Simulation summary

We ran DFT-LDA on Fe6Al3VSi2 [Cmmm] (remark: doubtful: it includes the strain energy of another functional's geometry) and found that its formation energy referenced to the P4/mmm phases of Fe2AlSi and Fe2AlV is -38.21 meV/atom.